r²SCAN+U shifted to the HSE06 gap predicts that CdMnTeO$_6$ (No. 163) has a n(0) of 2.12, a high-frequency dielectric constant ε$_∞$ of 4.50, an index of refraction at 589 nm of 2.20, a long-wavelength refractive-index anisotropy of 0.157, a birefringence at 589 nm of 0.183 and an Abbe number (ν$_d$) of 19.